1. (101) surface of α-cristobalite SiO₂ with a single-silanol density of 4.9 nm⁻², C atom (in C5H9N2, which has no bond to the surface; bonded to H and 2 N) of reacted 1,3-dimethylimidazol-2-ylidene (turned into C5H9N2 (with H from the slab, with no bond to the surface)), surface concentration Γ = 0.61 nm⁻²: r2SCAN ΔSCF on r2SCAN+rVV10 geometries (remark: not checked against measurements; other products may be lower) core-level C 1s binding-energy shift (relative to C bonded to 2 N in gaseous IMe) 2.94 eV, initial-state part of the C 1s shift (relative to C bonded to 2 N in gaseous IMe) 3.54 eV, final-state (screening) part of the C 1s shift (relative to C bonded to 2 N in gaseous IMe) -0.60 eV